First-principles data

compound, symmetry, experimental value, method, remark, heat of formation [eV/atom]
GeBi2Te4, No. 166, "formation enthalpy = -114 kJ/mol, or -0.169 eV/atom", PET-MAD-S 1.6 (machine-learned potential), doubtful: it includes the strain energy of another functional's geometry, -0.21